TbWC2 (space group Pnma) by r2SCAN meta-GGA -> bulk modulus K 218 GPa
Tl2PaNpO6 (space group I4/mmm, #139) by r2SCAN meta-GGA -> volume 16.5 Å3/atom